Calculated properties

compound; symmetry; theory; lattice constant a [Å]; lattice constant b [Å]; lattice constant c [Å]
CsRb₃Co₂O₄ (cesium rubidium cobalt oxide); P1̄, #2; PBE+U; 6.877; 7.152; 11.21